Computed values

triclinic Ag<sub>3</sub>PO<sub>4</sub> in P-1, #2, substitutional As on the P site (As<sub>P</sub>), 1 of 4 replaced | HSE | calculated largest energy gap near the Fermi level: 1.615 eV | calculated energy gap between occupied and unoccupied states: 1.615 eV
rhombohedral Bi2Se3 in R-3m, Sc substituting for Bi, 25% Sc | DD-r2SCANH+SOC | calculated largest energy gap near the Fermi level: 0.480 eV | calculated energy gap between occupied and unoccupied states: 0.480 eV [measured: undoped Bi2Se3 (tetradymite, R-3m): band gap 0.27 eV (298 K)]